DFT results

Pt2S3Te (space group C2/m, no. 12) by r2SCAN+D3(BJ) => calculated density 8.004 g/cc, avg. NN distance rNN 2.432 Å, lattice parameter a 11.16 Å, unit-cell parameter b 7.261 Å, length of lattice vector c 8.170 Å, cell angle beta (conventional cell) 129.7 deg
Pt2Cu3Ag2 (space group R3m, no. 160) by r2SCAN => calculated density 13.15 g/cc, avg. NN distance rNN 2.667 Å, lattice parameter a 2.749 Å, length of lattice vector c 46.09 Å, average of the 12 shortest interatomic distances from the Ag site 2.756 Å
TiOsFeAl (space group F-43m, no. 216), +1.2% isotropic strain within the (001) plane by PBEsol => calculated density 10.05 g/cc, avg. NN distance rNN 2.583 Å, minimum first-shell coordination distance d_min of Os 2.583 Å, first-shell Os bond distance (max.) 2.583 Å, strain along the (001) plane normal -1.110 %
MgSnSb2O8 (space group C2/m, no. 12) by HSE06 => calculated density 5.200 g/cc, avg. NN distance rNN 1.892 Å, lattice parameter a 8.807 Å, unit-cell parameter b 5.705 Å, length of lattice vector c 6.543 Å, cell angle beta (conventional cell) 91.32 deg
AuTlI4 (space group C2/m) by r2SCAN+rVV10 => calculated density 6.379 g/cc, avg. NN distance rNN 2.809 Å, lattice parameter a 8.116 Å, unit-cell parameter b 13.94 Å, length of lattice vector c 4.428 Å, cell angle beta (conventional cell) 109.2 deg
TaPtTe4 (space group P2/m, no. 10) by r2SCAN+D3(BJ) => calculated density 8.921 g/cc, avg. NN distance rNN 2.730 Å, lattice parameter a 6.158 Å, unit-cell parameter b 3.878 Å, length of lattice vector c 6.909 Å, cell angle beta (conventional cell) 90.70 deg
Fe6GaSn (space group P4/mmm, no. 123) by PBEsol => calculated density 8.932 g/cc, avg. NN distance rNN 2.485 Å, lattice parameter a 4.025 Å, length of lattice vector c 6.008 Å, average of the 8 shortest interatomic distances from the Ga site 2.458 Å
Zr5Mn4Ru (space group P4/mmm) by PBEsol => calculated density 8.113 g/cc, avg. NN distance rNN 2.735 Å, lattice parameter a 3.169 Å, length of lattice vector c 15.84 Å, average distance from the Zr site to its first coordination shell 2.845 Å
Lu4CTe3 (space group Cmmm, no. 65) by r2SCAN => calculated density 9.255 g/cc, avg. NN distance rNN 2.679 Å, lattice parameter a 8.344 Å, unit-cell parameter b 11.83 Å, length of lattice vector c 3.980 Å, average of the 6 shortest interatomic distances from the Te site 3.077 Å
In7PN4Sb2 (space group R3m, no. 160) by PBEsol => calculated density 6.474 g/cc, avg. NN distance rNN 2.361 Å, lattice parameter a 3.598 Å, length of lattice vector c 77.85 Å, average of the 4 shortest interatomic distances from the N site 2.181 Å
MoCr3B4 (space group Pm, no. 6) by PBEsol => calculated density 7.019 g/cc, avg. NN distance rNN 1.977 Å, lattice parameter a 4.252 Å, unit-cell parameter b 2.940 Å, length of lattice vector c 5.589 Å, cell angle beta (conventional cell) 91.77 deg
Cs4Pd2Te3Se (space group Cmc21, no. 36), ordered Cm structure with 50% unlike-atom pairs by HSE06 => calculated density 5.381 g/cc, avg. NN distance rNN 2.915 Å, lattice parameter a 8.053 Å, unit-cell parameter b 14.04 Å, length of lattice vector c 13.17 Å
Ca2Au3Ga (space group R-3m, no. 166) by r2SCAN => calculated density 9.928 g/cc, avg. NN distance rNN 2.877 Å, lattice parameter a 5.737 Å, length of lattice vector c 13.04 Å, average of the 12 shortest interatomic distances from the Au site 3.042 Å
NaCl-type strontium sulfide by r2SCAN => calculated density 3.595 g/cc, avg. NN distance rNN 3.023 Å, lattice parameter a 6.047 Å, average of the 6 shortest interatomic distances from the Sr site 3.023 Å [measured: density 3.643 g/cm³, a = 6.02 Å (298 K)]
Ag2Au2Sn (space group P3m1, no. 156) by r2SCAN => calculated density 11.62 g/cc, avg. NN distance rNN 2.750 Å, lattice parameter a 4.598 Å, length of lattice vector c 5.683 Å, average distance from the Ag site to its first coordination shell 2.918 Å
La4Si2O (space group I4/mmm) by r2SCAN => calculated density 5.546 g/cc, avg. NN distance rNN 2.733 Å, lattice parameter a 4.794 Å, length of lattice vector c 16.36 Å, average of the 9 shortest interatomic distances from the Si site 3.327 Å
Ge3AsO4F3 (space group R3, no. 146) by r2SCAN+rVV10 => calculated density 3.912 g/cc, avg. NN distance rNN 1.800 Å, lattice parameter a 11.51 Å, length of lattice vector c 4.592 Å, average of the 4 shortest interatomic distances from the As site 1.695 Å
ScInSeTe2 (space group R3m, no. 160) by r2SCAN+D3(BJ) => calculated density 5.710 g/cc, avg. NN distance rNN 2.837 Å
In6P3NSb2 (space group P3m1) by r2SCAN => calculated density 5.359 g/cc, avg. NN distance rNN 2.505 Å, lattice parameter a 4.210 Å, length of lattice vector c 20.98 Å, average of the 4 shortest interatomic distances from the N site 2.396 Å
FePt6Au (space group I4/mmm, no. 139) by PBEsol => calculated density 19.80 g/cc, avg. NN distance rNN 2.759 Å, lattice parameter a 5.543 Å, length of lattice vector c 7.769 Å, average of the 12 shortest interatomic distances from the Au site 2.763 Å
UMn2Sn2 (space group I4/mmm, no. 139) by PBEsol (remark: not the ground state) => calculated density 9.911 g/cc, avg. NN distance rNN 2.697 Å, lattice parameter a 4.034 Å, length of lattice vector c 12.05 Å, average of the 5 shortest interatomic distances from the Sn site 2.625 Å
Ti3RuCoCu (space group I4/mmm, no. 139), ordered I4/mmm structure with 100% unlike-atom pairs by PBEsol => calculated density 7.468 g/cc, avg. NN distance rNN 2.595 Å, lattice parameter a 4.223 Å, length of lattice vector c 18.31 Å
NbReSTe3 (space group P3m1, no. 156) by r2SCAN+rVV10 => calculated density 7.977 g/cc, avg. NN distance rNN 2.645 Å, lattice parameter a 3.533 Å, length of lattice vector c 13.36 Å, average of the 6 shortest interatomic distances from the Re site 2.702 Å
Ca4TiRuO8 (space group Cmmm) by r2SCAN => calculated density 4.122 g/cc, avg. NN distance rNN 2.025 Å, lattice parameter a 5.455 Å, unit-cell parameter b 11.82 Å, length of lattice vector c 5.461 Å, average of the 9 shortest interatomic distances from the Ca site 2.611 Å
Sr4CdS5 (space group I4/mmm) by r2SCAN => calculated density 3.935 g/cc, avg. NN distance rNN 2.876 Å, lattice parameter a 4.223 Å, length of lattice vector c 29.50 Å, average of the 6 shortest interatomic distances from the Cd site 2.916 Å
La2Mn2Al2C (space group C2/m) by r2SCAN => calculated density 5.153 g/cc, avg. NN distance rNN 2.367 Å, lattice parameter a 11.62 Å, unit-cell parameter b 4.276 Å, length of lattice vector c 7.545 Å, cell angle beta (conventional cell) 128.7 deg
GdNi2Al5 (space group Immm, no. 71) by PBEsol => calculated density 5.274 g/cc, avg. NN distance rNN 2.432 Å, lattice parameter a 3.899 Å, unit-cell parameter b 7.037 Å, length of lattice vector c 9.400 Å, average of the 18 shortest interatomic distances from the Gd site 3.312 Å
CaV2O4 (space group Fd-3m) by r2SCAN => calculated density 4.075 g/cc, avg. NN distance rNN 2.061 Å, lattice parameter a 8.756 Å, average of the 6 shortest interatomic distances from the V site 2.043 Å
RuRh2In3 (space group I4/mmm, no. 139), ordered I4/mmm structure with 56% unlike-atom pairs by r2SCAN => calculated density 10.94 g/cc, avg. NN distance rNN 2.766 Å, lattice parameter a 4.527 Å, length of lattice vector c 19.29 Å
PbHSeBr (space group P63mc) by r2SCAN => calculated density 5.353 g/cc, avg. NN distance rNN 2.173 Å, lattice parameter a 5.206 Å, length of lattice vector c 9.701 Å, average of the 13 shortest interatomic distances from the Pb site 3.545 Å
hexagonal rubidium hexafluoromanganate(IV), AFM, alternating (0001) planes by r2SCAN => calculated density 3.914 g/cc, avg. NN distance rNN 2.068 Å [measured: Rb2MnF6 (hexagonal, K2MnF6 type, P63mc): density 3.98 g/cm³ (X-ray density)]
Mg2ZrTiPt4Bi4 (space group I-4, no. 82) by r2SCAN => calculated density 11.18 g/cc, avg. NN distance rNN 2.750 Å, lattice parameter a 6.440 Å, length of lattice vector c 12.92 Å, average of the 8 shortest interatomic distances from the Pt site 2.795 Å